HSE06 (partly with r2SCAN force constants) + T-matrix and Boltzmann transport run on 4H-SiC, Ba_C center, 4H polytype, hexagonal (h) C site, charge +2, 2 unpaired electrons, no free-carrier scattering, 1e20 defects/cm³ (remark: the same calculation in r2SCAN missed its lab check on dopants that give free carriers; the defect's scattering is probably a little low; leaves out scattering by the defect's spin or reorientation; from a small supercell, whose images affect the defect strongly) finished: κ_lat perpendicular to c at 300 K = 139 W m-1 K-1, κph(300 K) along c = 125 W m-1 K-1